First-principles data

Formula; Case; Functional; Remark; Result
single H substituting for one O in amorphous In–Al oxide of composition In:Al = 2:1; EF at the CBM, chemical potentials referenced to ½O2 and ½H2; HSE06; "a learned potential made the glass; not checked against measurements"; standard deviation over sites of the formation energy (charge +1) 0.18 eV
missing oxygen atom in amorphous In-Ta oxide with an In-to-Ta atomic ratio of 5:1; Fermi energy at EC, chemical potential set by ½O2; HSE06 (relaxed in HSE06); "a learned potential made the glass; not checked against measurements; single trapped electrons weren't searched, and may be lower in hybrids"; standard deviation over sites of the formation energy (charge +2) 0.81 eV
V_O in a-Ga2O3; Fermi energy at EC, chemical potential set by ½O2; HSE06 (relaxed in HSE06); "a learned potential made the glass; not checked against measurements"; standard deviation over sites of the formation energy (charge +2) 0.68 eV
an O vacancy holding one H in amorphous Sn-Zn oxide (Sn:Zn = 1:1); Fermi level at the conduction band minimum, against ½O2 and ½H2; HSE06 (relaxed in HSE06); "a learned potential made the glass; not checked against measurements; some of its traps are shallow in r2SCAN, and may ionise in a larger cell"; standard deviation over sites of the formation energy (charge -1) 0.48 eV